DFT results

PET-OMat-S (machine-learned potential) run on TaSi₂ (tantalum silicide) (P3₂12), neutral vacant Si site (Vac_Si) (site 1 of 2), 27-atom cell, Si-rich finished: E_form = 1.78 eV
HSE03 run on AuAlC₂N₄ (C2/m), B at the C position (B_C), 16.7% B finished: computed largest energy gap near the Fermi level = 2.982 eV, computed E_LUMO − E_HOMO = 0.000 eV
DFT-PBE run on 4H-Ge, neutral Ge interstitial (Geᵢ), 32-atom cell finished: largest displacement of a host atom = 0.167 angstrom
DFT-PBEsol run on ordered W₀.₇₅Mo₀.₂₅Si₂ (P2/m) finished: lattice parameter along the a axis = 4.516 angstrom, lattice parameter b = 4.526 angstrom, c lattice constant = 7.833 angstrom
DFT-PBEsol run on cubic InN, (110) facet, 14.1 Å film finished: electron affinity χ = 4.92 eV [experiment: InN (P63mc): electron affinity 5.8 eV (approximate value)]
DFT-PBE run on Li2Fe2PAs (P4mm), neutral Fe-on-As antisite, 24-atom cell, from the pure elements (remark: doubtful: it includes the strain energy of another functional's geometry) finished: E_form = 3.27 eV
DFT-PBEsol run on Li₄ClF₃ (Pm-3m) finished: max. Γ phonon freq. (computed cell) = 621.7 cm^-1
HSE06@PBE run on α-BeO finished: computed energy band gap = 9.29 eV [experiment: band gap 10.5 eV (wurtzite, approximate value)]
PET-MAD-S 1.6 (machine-learned potential) run on ordered Ta₀.₄Nb₀.₆N (Amm2) finished: enthalpy of formation = -1.37 eV per atom
DFT-PBEsol run on intermetallic CaBi₂ (Cmcm), (001) facet, 9.0 Å film finished: surface energy σ = 0.59 J/m2
DFT (LDA) run on Cd₃Mg₂ZnS₄Se₂ (P3m1) finished: enthalpy of formation = -0.88 eV per atom
DFT-PBE run on SnHfGe₂ (tin hafnium germanide) (R3m), As at the Ge position (As_Ge) (next to 3 Hf and 1 Sn), 7.14% As (remark: doubtful: the average over energy may be far from the value at the Fermi level itself, and can even change the other way) finished: density of electronic states g(E) within roughly 0.4 eV on either side of the Fermi level = 0.274 states/eV per atom
DFT-r2SCAN run on CuPt-ordered InGaSb2 (R3m), (11-20) surface, 4.5 Å film finished: surface energy σ = 0.39 J/m2
DFT-PBEsol run on CoNiSi2 (Pmn21), (010) surface, 10.4 Å film finished: density of electronic states g(E) within roughly 0.2 eV on either side of the Fermi level = 0.715 states/eV per atom
DFT-PBEsol run on Li₄PbSe₂I₂ (P4/mmm), Sb at the Se position (Sb_Se), 25% Sb finished: cell spin magnetic moment = 1 μB, largest local spin magnetic moment μ_spin = 0.204 μB
PET-MAD-S 1.6 (machine-learned potential) run on ZrTaC₂ (zirconium tantalum carbide) (R-3m), neutral vacant Zr site (Vac_Zr), 28-atom cell, from the pure elements finished: E_form = 6.29 eV
WC run on body-centered cubic K, (110) facet, 7.5 Å film finished: density of electronic states g(E) within roughly 0.2 eV on either side of the Fermi level = 0.887 states/eV per atom
DFT-r2SCAN run on ZrSnTe4 (P2/m), neutral Te-on-Sn antisite, 24-atom cell, from the pure elements (remark: doubtful: it includes the strain energy of another functional's geometry) finished: E_form = 0.72 eV
PBE0 run on HfSeS (Cm), Sb at the Se position (Sb_Se) (site 1 of 2), 11.1% Sb finished: computed E_LUMO − E_HOMO = 0.000 eV
DFT-PBEsol run on HfTiS₂Se₂, two-dimensional (2D) nanosheet (remark: doubtful) finished: density of electronic states g(E) within roughly 0.4 eV on either side of the Fermi level = 0.159 states/eV per atom
DFT-PBEsol run on tetragonal SrTiO3 (I4/mcm), (100) surface, 8.2 Å film finished: distance between the top and bottom atomic planes of the slab = 7.507 angstrom, closest atom–atom distance = 1.755 angstrom
DFT-PBEsol run on intermetallic Ti₂AgCu (P4mm), (110) facet, 8.9 Å film finished: surface energy σ = 1.91 J/m2
DFT-PBEsol run on MoAlB MAB phase, Cd at the Al position (Cd_Al), 1 in 10 finished: lattice parameter along the a axis = 3.187 angstrom, lattice parameter b = 14.18 angstrom, c lattice constant = 3.097 angstrom, average nearest-neighbor distance at the doped site = 2.475 angstrom, change in cell volume per atom = 1.567 %
DFT (LDA) run on ordered In₀.₂Ga₀.₈P (R3m) (remark: doubtful: it includes the strain energy of another functional's geometry) finished: enthalpy of formation = -0.34 eV per atom